DFT results

* Sc- and Ta-codoped o-ZrO2 (Pca2₁), Sc at 6.25% and Ta at 6.25% of the cation sublattice, no applied stress, one SQS realization with cell contents Zr28Sc2Ta2O64: r2SCAN+rVV10 average dynamical charge of Sc, Born (transverse) 4.06 e, average dynamical charge of Zr, Born (transverse) 5.38 e, average dynamical charge of Ta, Born (transverse) 6.28 e, average dynamical charge of O, Born (transverse) -2.68 e
* an In vacancy with added 3 H near the interface of amorphous HfO2 on amorphous In3GaZn2O8, 3.2 Å into the amorphous In3GaZn2O8 from interface 1: r²SCAN (remark: one site in one model; this method missed its lab check) length of the O-H bond, charge 0 0.974 Å, harmonic wavenumber of the O-H stretching vibration for charge state 0 3601 cm⁻¹, O-H stretch wavenumber with anharmonic correction, charge 0 3392 cm⁻¹, harmonic O-D bond-stretching wavenumber, charge state q = 0 2622 cm⁻¹, O-D stretch frequency including anharmonicity, defect charge 0 2511 cm⁻¹